Calculated properties

Formula	Space group	Method	Remark	Formation energy referenced to the Pc phases of TiVO$_4$ and HfVO$_4$ [meV per atom]
HfTiV$_2$O$_8$	P1	GGA-PBE	doubtful: it includes the strain energy of another functional's geometry	-3.405